Computed values

formula  symmetry  system  method  theoretical E_gap [eV]
BaSrIn  -  film with its surfaces parallel to the (110) planes, roughly 14 angstroms thick  HISS  0.00
Mg₃Pd(112̄0)  P6₃/mmc  6.9 Å thick layer  r2SCAN+SOC  0.00